compound & case & method & remark & E$_{sol}$ (from rutile TiO$_{2}$, releasing m-ZrO$_{2}$) [eV per Ti] \\
\hline
a free-standing (111) film of 6 cation layers cut from polar orthorhombic (Pca21) ZrO2 & polar axis c, with 1 × (OH⁻ added on the positive face and H⁺ added on the negative face), doped with 1 Ti for Zr per 46 Å² cell, dopants in the outermost cation layer at the polarization's positive face & r2SCAN+rVV10 & not checked against measurements & 0.097 \\